Simulation summary

Ti₂MnCo (space group Fm-3m, cubic)
functional: r²SCAN
highest magnetic moment on any atom: 0.81 μB
μ0M: 0.00 T
magnitude of the spin polarisation of the Fermi-level density of states: 0.00 %
FM stabilisation energy against the most favourable competing order: -21 meV per magnetic atom

Zn₆Ni₂₃FeO₃₀ (space group Cm, monoclinic)
functional: r²SCAN+U
highest magnetic moment on any atom: 3.41 μB
μ0M: 0.13 T
FM stabilisation energy against the most favourable competing order: -82 meV per magnetic atom

GdAg₇V₈O₈F₃₂ (space group P1, triclinic)
functional: r²SCAN
remark: the magnetic order is undecided
highest magnetic moment on any atom: 6.86 μB
μ0M: 0.15 T
FM stabilisation energy against the most favourable competing order: 0.0 meV per magnetic atom

Ti₁₁Si₆Te₂ (space group Cmce, orthorhombic)
functional: r²SCAN
remark: the magnetic order is undecided
highest magnetic moment on any atom: 0.18 μB
μ0M: 0.00 T
magnitude of the spin polarisation of the Fermi-level density of states: 0.00 %
FM stabilisation energy against the most favourable competing order: -2 meV per magnetic atom

La₅Co₂₁B₃ (space group Cm, monoclinic)
functional: r²SCAN
highest magnetic moment on any atom: 1.88 μB
μ0M: 0.76 T
magnitude of the spin polarisation of the Fermi-level density of states: 53 %

Fe₂₀Ga₃B₆ (space group Fm-3m, cubic)
functional: r²SCAN
highest magnetic moment on any atom: 2.66 μB
μ0M: 1.86 T
magnitude of the spin polarisation of the Fermi-level density of states: 23 %
FM stabilisation energy against the most favourable competing order: 154 meV per magnetic atom

NiTh(BO₃)₂ (space group R-3, rhombohedral)
functional: r²SCAN+U
remark: the magnetic order is undecided
highest magnetic moment on any atom: 1.74 μB
μ0M: 0.00 T
FM stabilisation energy against the most favourable competing order: 0.0 meV per magnetic atom

Ba12MoSn4P11 (space group P1)
functional: r²SCANh
remark: the magnetic order is undecided
highest magnetic moment on any atom: 2.10 μB
μ0M: 0.04 T
FM stabilisation energy against the most favourable competing order: 1 meV per magnetic atom